r²SCAN run on amorphous indium zinc oxide with an atomic In:Zn ratio of 5:1, O atom (bonded to 3 In and 1 Zn; 2.75 Å from the defect) at an O vacancy (charge +2; the missing O was bonded to 2 In and 1 Zn; nearest metals Zn at 2.3 Å, In at 2.3 Å, In at 2.5 Å, Zn at 3.0 Å and Zn at 3.1 Å) (remark: not checked against measurements; a learned potential made the glass; without the cell's charged background, about 0.2 eV higher per unit of positive charge; with the core hole its sign may differ) finished: initial-state oxygen 1s core-electron binding energy minus its mean value in the film without defects = 0.24 eV, O 1s binding energy shift in the initial-state approximation, relative to the same atom without the defect = 0.34 eV